crystal  space group  system  functional  effective mass of electrons [mₑ]
C<sub>7</sub>H<sub>5</sub>P  Pc  -  rVV10  2.14
C6H13ClN2  Cmc21  at 2 GPa  r²SCAN+D4  1.10
La<sub>2</sub>GeCl<sub>2</sub>  R-3m  (0001) plane strained biaxially by +1.6%  r²SCAN+D3(BJ)  0.46
Li2MnSiSe4  I-42m  +2.25% biaxial strain in the (001) plane  PBEsol+SOC  1.74
AgAuPbO<sub>2</sub>  C2/c  -  LAK  0.45
BaCrO<sub>4</sub>  I4<sub>1</sub>/a  -  TM  3.70
Cs<sub>2</sub>TlCl<sub>5</sub>  I4mm  uniaxially strained by +0.75% along [110]  WC  0.73
C<sub>26</sub>H<sub>8</sub>Br<sub>2</sub>F<sub>14</sub>N<sub>2</sub>O<sub>4</sub>  P-1  at 1 GPa  LDA  2.25